First-principles data

SbOCl3 [C2/m, no. 12] | rev-vdW-DF2 | volume per atom: 23.0 Å³ per atom
W2Pt4CuNi [P4/nmm, no. 129] | MACE-MPA-0 (machine-learned potential) | Hill shear modulus: 104.9 GPa | Young's modulus (Voigt–Reuss–Hill average): 280.6 GPa | elastic constant C11: 379.4 GPa | elastic constant C12: 245.0 GPa | elastic constant C13: 227.2 GPa | elastic constant C33: 436.0 GPa